DFT results

PBEsol predicts that LiO2Sb [C2/c, no. 15] has a ρ_calc of 5.369 g/cc, an average distance from each atom to its closest neighbor of 2.301 angstrom, a unit cell dimension a of 10.51 angstrom, a unit-cell edge length b of 3.333 angstrom, a length of lattice vector c of 5.774 angstrom and a conventional-cell β of 100.5 deg.